DFT results

compound  case  method  remark  result
the gas-phase reaction [ZnH(OMe)]2 → 2 ZnH(OMe)  -  r2SCAN-D4//PBE0-D3(BJ)  not checked against measurements  heat of dissociation at 298 K 166.8 kJ mol⁻¹
the reactant complex of the gas-phase reaction Ru(C2H5)Cp(CO)2 + Si(OH)(NH2)3 → Ru(OSi(NH2)3)(C2H5)(CO)2 + CpH  singlet; second reactant: a molecular model of a silanol on nitride; surface modeled: silicon nitride  PW6B95-D3(BJ)//ωB97X-D3(BJ)  not checked against measurements  H(298 K) − ΣH(free reactants, 298 K) -25.0 kJ mol⁻¹
the reaction CHCN* → CH* + CN* on Cu(111)  -  optB88-vdW//rev-vdW-DF2  not checked against measurements  ΔE of reaction with adsorbates at infinite separation 0.64 eV
two-atom system of uncharged Li and Sr in free space  most stable electronic state found  scalar-relativistic r2SCAN  -  ΔE from the lowest to the next-lowest electronic configuration found at R = 2 Å 0.21 eV; ΔE from the lowest to the next-lowest electronic configuration found at R = 2.2 Å 0.44 eV; ΔE from the lowest to the next-lowest electronic configuration found at R = 2.4 Å 0.38 eV; ΔE from the lowest to the next-lowest electronic configuration found at R = 2.6 Å 0.08 eV; ΔE from the lowest to the next-lowest electronic configuration found at R = 2.8 Å 0.16 eV; ΔE from the lowest to the next-lowest electronic configuration found at R = 3 Å 0.34 eV